Simulation summary

When a sheet of Ge4Se3S is calculated with hybrid DFT (HSE06) (remark: doubtful: it includes the strain energy of another functional's geometry), the energy of mixing from GeSe and GeS as such sheets is 9.669 meV/atom.
When a freestanding sheet of ordered GeSe₀.₂₅S₀.₇₅ is calculated with DFT (r2SCAN) (remark: doubtful: it includes the strain energy of another functional's geometry), the energy of mixing from GeSe and GeS as such sheets is 3.411 meV/atom.